Simulation summary

## rhombohedral GeSe (R3m), at 2 GPa
r2SCAN results
enthalpy difference with respect to the B1 phase: -21.28 meV/atom

## WC-type VN (P-6m2, No. 187), at 9 GPa
MACE-MPA-0 (machine-learned potential) results
enthalpy difference with respect to the B1 phase: 66.53 meV/atom